Computed values

Task: estimate the LAK on r2SCAN geometries result for an O atom (bonded to 1 Ga and 3 Zn; 3.33 Å from the defect) at interstitial H (charge +1; as a hydroxyl; nearest metals Zn at 2.2 Å, Zn at 2.4 Å, Ga at 2.4 Å, In at 2.7 Å and Zn at 2.8 Å) in amorphous In-Ga-Zn oxide (In:Ga:Zn = 1:3:6) (remark: such values missed their lab check; a learned potential made the glass).
Answer: ¹⁷O quadrupole coupling C_Q (eQV_zz/h) -2.36 MHz

Q: What does LAK on r2SCAN geometries give for an O atom (neighbours Zn at 1.91 Å (which has 4 O), In at 2.07 Å (5 O), In at 2.15 Å (4 O); 3.46 Å from the defect) at an O vacancy (charge 0; the missing O was bonded to 3 In and 1 Zn; nearest metals In at 1.9 Å, In at 2.2 Å, Zn at 2.5 Å, In at 2.6 Å and Ga at 3.2 Å) in a-In–Ga–Zn–O with cation ratio In:Ga:Zn = 4:1:1 (remark: such values missed their lab check; a learned potential made the glass)?
A: The ¹⁷O quadrupole coupling C_Q (eQV_zz/h) is 4.45 MHz and the asymmetry η_Q of the quadrupole coupling tensor is 0.31.

Q: What does LAK on r2SCAN geometries give for an O atom (neighbours Ga at 1.85 Å (which has 4 O), Ga at 1.85 Å (4 O), In at 2.31 Å (5 O); 2.44 Å from the defect) at an O vacancy (charge 0; the missing O was bonded to 2 In and 2 Ga; nearest metals In at 1.9 Å, Ga at 2.1 Å, Ga at 2.2 Å, In at 2.4 Å and Zn at 2.9 Å) in a-In–Ga–Zn–O with cation ratio In:Ga:Zn = 2:1:2 (remark: such values missed their lab check; a learned potential made the glass; it may ionize in a larger cell)?
A: The ¹⁷O quadrupole coupling C_Q (eQV_zz/h) is 4.89 MHz and the asymmetry η_Q of the quadrupole coupling tensor is 0.52.

Task: estimate the HSE06 on r2SCAN geometries result for an O atom (bonded to 4 Zn; to 1 In and 3 Zn without the defect; 2.70 Å from the defect) at interstitial H (charge -1; as a hydroxyl; nearest metals Zn at 2.4 Å, Zn at 2.6 Å, In at 2.7 Å, In at 2.8 Å and In at 2.8 Å) in amorphous In-Zn-O with In:Zn = 2:1 (remark: such values missed their lab check; a learned potential made the glass; it may ionize in a larger cell; metals trap two of the electrons, and in HSE06 such forms are almost never as stable as charge +1).
Answer: ¹⁷O quadrupole coupling C_Q (eQV_zz/h) -2.39 MHz

Task: estimate the r2SCAN meta-GGA result for an O atom (of a hydroxyl; neighbours Ga at 1.99 Å (which has 5 O), Zn at 2.07 Å (5 O), Zn at 2.16 Å (3 O); H at 0.973 Å; 0.97 Å from the defect) at interstitial H (charge -1; as a hydroxyl; nearest metals Zn at 2.5 Å, Ga at 2.5 Å, Zn at 2.6 Å, Ga at 2.8 Å and Ga at 3.0 Å) in amorphous Ga-Zn-O with Ga:Zn = 5:1 (remark: such values missed their lab check; a learned potential made the glass; metals trap two of the electrons).
Answer: ¹⁷O quadrupole coupling C_Q (eQV_zz/h) -6.26 MHz and asymmetry η_Q of the quadrupole coupling tensor 0.22

Task: estimate the HSE06 on r2SCAN geometries result for an O atom (bonded to 3 In; 3.37 Å from the defect) at an O vacancy holding one H (charge -1; as H on metal; the missing O was bonded to 2 In and 1 Ga; nearest metals In at 1.6 Å, In at 2.1 Å, Ga at 2.4 Å, Zn at 3.6 Å and In at 3.9 Å) in a-In–Ga–Zn–O with cation ratio In:Ga:Zn = 10:1:1 (remark: such values missed their lab check; a learned potential made the glass; it may ionize in a larger cell; metals trap two of the electrons, and in HSE06 such forms are almost never as stable as charge +1).
Answer: ¹⁷O quadrupole coupling C_Q (eQV_zz/h) 5.58 MHz

Q: What does r2SCAN meta-GGA give for an O atom (bonded to 1 In, 1 Ga and 1 Zn; 3.48 Å from the defect) at an O vacancy holding one H (charge -1; as H on metal; the missing O was bonded to 3 Ga; nearest metals Ga at 1.6 Å, Ga at 1.7 Å, Ga at 2.1 Å, Ga at 3.4 Å and Ga at 3.5 Å) in a-In–Ga–Zn–O with cation ratio In:Ga:Zn = 1:4:1 (remark: such values missed their lab check; a learned potential made the glass; metals trap two of the electrons, and in HSE06 such forms are almost never as stable as charge +1)?
A: The ¹⁷O quadrupole coupling C_Q (eQV_zz/h) is 5.35 MHz and the asymmetry η_Q of the quadrupole coupling tensor is 0.38.

Task: estimate the LAK on r2SCAN geometries result for an O atom (bonded to 4 In; 3.80 Å from the defect) at an O vacancy holding one H (charge -1; as H on metal; the missing O was bonded to 4 In; nearest metals In at 1.9 Å, In at 2.1 Å, In at 2.4 Å, In at 2.9 Å and Ga at 3.5 Å) in a-In–Ga–Zn–O with cation ratio In:Ga:Zn = 3:2:1 (remark: such values missed their lab check; a learned potential made the glass; it may ionize in a larger cell; metals trap two of the electrons, and in HSE06 such forms are almost never as stable as charge +1).
Answer: ¹⁷O quadrupole coupling C_Q (eQV_zz/h) 2.88 MHz

Q: What does LAK on r2SCAN geometries give for an O atom (bonded to 2 In and 2 Zn; 3.30 Å from the defect) at an O vacancy holding two H (charge +2; as one H on metal and a hydroxyl; the missing O was bonded to 2 In and 2 Zn; nearest metals Zn at 1.8 Å, In at 2.4 Å, In at 2.4 Å, Zn at 2.8 Å and Zn at 3.6 Å) in amorphous In-Zn-O with In:Zn = 1:5 (remark: such values missed their lab check; a learned potential made the glass)?
A: The ¹⁷O quadrupole coupling C_Q (eQV_zz/h) is 4.03 MHz.

Task: estimate the HSE06 on r2SCAN geometries result for an O atom (bonded to 2 Ga and 1 Zn; 2.33 Å from the defect) at interstitial H (charge -1; as a hydroxyl; nearest metals Ga at 2.4 Å, Ga at 2.6 Å, Zn at 2.7 Å, Ga at 2.8 Å and Ga at 2.8 Å) in amorphous Ga-Zn oxide (Ga:Zn = 1:1) (remark: such values missed their lab check; a learned potential made the glass; metals trap two of the electrons).
Answer: ¹⁷O quadrupole coupling C_Q (eQV_zz/h) 4.47 MHz

Task: estimate the LAK on r2SCAN geometries result for an O atom (bonded to 1 In and 2 Zn; 2.90 Å from the defect) at an O vacancy with one H 2.4 Å away (charge -1; as H on metal; the missing O was bonded to 1 In and 2 Zn; the metals nearest to the vacant site are Zn at 1.5 Å, Zn at 1.6 Å, In at 2.4 Å, Zn at 2.8 Å and Zn at 2.9 Å) in amorphous In-Ga-Zn oxide (In:Ga:Zn = 5:1:6) (remark: such values missed their lab check; a learned potential made the glass; it may ionize in a larger cell; metals trap two of the electrons, and in HSE06 such forms are almost never as stable as charge +1).
Answer: ¹⁷O quadrupole coupling C_Q (eQV_zz/h) 3.70 MHz

Q: What does r2SCAN with semicore states give for an O atom (bonded to 3 In and 1 Ga at 1.83 to 2.36 Å) in amorphous In-Ga-O with In:Ga = 2:1 (quenched sample no. 7, free of defects) (remark: such values missed their lab check; a learned potential made the glass)?
A: The ¹⁷O quadrupole coupling C_Q (eQV_zz/h) is 4.19 MHz.

Q: What does r2SCAN meta-GGA give for an O atom (bonded to 2 In and 2 Ga; 3.05 Å from the defect) at interstitial H (charge -1; as H on metal; nearest metals Ga at 1.8 Å, In at 2.1 Å, In at 2.3 Å, In at 3.0 Å and Ga at 3.3 Å) in amorphous In-Ga-O with In:Ga = 1:1 (remark: such values missed their lab check; a learned potential made the glass; usually not the lowest form at this charge)?
A: The ¹⁷O quadrupole coupling C_Q (eQV_zz/h) is -2.75 MHz and the asymmetry η_Q of the quadrupole coupling tensor is 0.83.

Task: estimate the HSE06 on r2SCAN geometries result for an O atom (bonded to 2 In and 1 Zn; 2.62 Å from the defect) at an O vacancy (charge 0; the missing O was bonded to 2 In, 1 Ga and 1 Zn; nearest metals In at 1.7 Å, Ga at 1.8 Å, In at 2.7 Å, Zn at 2.7 Å and Ga at 3.6 Å) in a-In–Ga–Zn–O with cation ratio In:Ga:Zn = 3:1:2 (remark: such values missed their lab check; a learned potential made the glass).
Answer: ¹⁷O quadrupole coupling C_Q (eQV_zz/h) 4.48 MHz

Q: What does r2SCAN meta-GGA give for an O atom (bonded to 4 Zn; 3.03 Å from the defect) at an O vacancy (charge 0; the missing O was bonded to 1 Ga and 3 Zn; nearest metals Zn at 1.5 Å, Zn at 1.6 Å, Zn at 1.6 Å, Ga at 2.6 Å and Zn at 3.2 Å) in amorphous Ga-Zn-O with Ga:Zn = 1:5 (remark: such values missed their lab check; a learned potential made the glass)?
A: The ¹⁷O quadrupole coupling C_Q (eQV_zz/h) is -1.46 MHz and the asymmetry η_Q of the quadrupole coupling tensor is 0.79.

Q: What does r2SCAN with semicore states give for an O atom (bonded to 3 Ga at 1.82 to 1.92 Å) in amorphous In-Ga oxide (In:Ga = 1:2) (defect-free, quenched sample 5) (remark: such values missed their lab check; a learned potential made the glass)?
A: The ¹⁷O quadrupole coupling C_Q (eQV_zz/h) is 5.09 MHz.